Computed values

HISS predicts that a V_As–F pair near the Al2O3/In0.5Ga0.5As(001) heterointerface, cation-terminated substrate (d = 4.9 Å into In0.5Ga0.5As, measured from interface 1 (Al2O3 on the upper, cation-terminated (001) face of In0.5Ga0.5As)) (remark: one site in one model; includes a wider rearrangement of the stack; the same calculation in HSE06 missed its lab check) has an E_t − E_v (+2/0), In0.5Ga0.5As of 0.67 eV.